Calculated properties

| compound | symmetry | system | functional | remark | result |
|---|---|---|---|---|---|
| HfH2Se2 | C2/m, No. 12 | - | DSH | - | calculated smallest valence-to-conduction band gap at the same k-point 2.472 eV |
| Cd3ZnTe2Se2 | Cm | P1 order with 50% unlike pairs | r2SCAN | doubtful: it includes the strain energy of another functional's geometry | heat of formation -0.65 eV atom⁻¹ |
| Cr3Fe | Pm-3n, No. 223 | - | HSEsol | doubtful | atomic volume 10.5 Å3/atom |
| Cs2TeCl2Br4 | I4/mmm, No. 139 | - | LDA | - | calculated band gap 2.19 eV |
| Nb2Ti3N5 | P-6m2, No. 187 | - | PET-OMat-S (machine-learned potential) | - | K_0 275 GPa |
| Cd3STe2 | Imm2, No. 44 | -3% (001) biaxial strain, out-of-plane dimension fixed | HSE06 | - | calculated smallest valence-to-conduction band gap at the same k-point 1.262 eV |
| ZrMnO4 | P21/c | at 6 GPa | r2SCAN | - | unit-cell parameter a 5.442 Å; lattice constant b 4.640 Å; cell length c 5.439 Å; density 5.451 g/cm^3; nearest-neighbor distance averaged over all atoms 1.907 Å; shortest O–neighbor distance in the first coordination shell 1.850 Å |
| TaAu2 | Immm, No. 71 | - | vdW-DF-cx | - | DOS within ~0.2 eV of E_F 0.440 states/eV per atom; mean carrier speed at the Fermi energy 4.545 10⁵ m/s |
| Ge2SnSeTe2 | Immm, No. 71 | - | PET-OMat-S (machine-learned potential) | - | wavenumber of the lowest-lying optical phonon at the Brillouin zone centre (negative if imaginary) -90.66 cm^-1 |
| Ti5Fe4Rh | P4/mmm, No. 123 | - | r2SCAN | doubtful | DOS within ~0.2 eV of E_F 0.570 states/eV per atom; spin polarization near E_F 4.73 %; VRH shear modulus G 70.25 GPa; VRH-averaged elastic modulus E 152.9 GPa; elastic stiffness coefficient c11 182.9 GPa; elastic stiffness coefficient c12 2.50 GPa |
| Zr3Rh2PdAlIn2 | Amm2, No. 38 | (001) in-plane biaxial strain of +2% | r2SCAN | - | longest Al bond length in the first coordination shell 3.150 Å; (001) out-of-plane strain -1.760 % |
| MnCu4Al5 | P4/mmm | - | SevenNet-0 (machine-learned potential) | - | wavenumber of the lowest-lying optical phonon at the Brillouin zone centre (negative if imaginary) 61.39 cm^-1 |